According to LDA, fcc Co (two-up, two-down spin sequence) has a calculated band gap of 0.0 eV. Experiment gives Co (A1, Fm-3m) a band gap of 0 eV (metallic, no gap).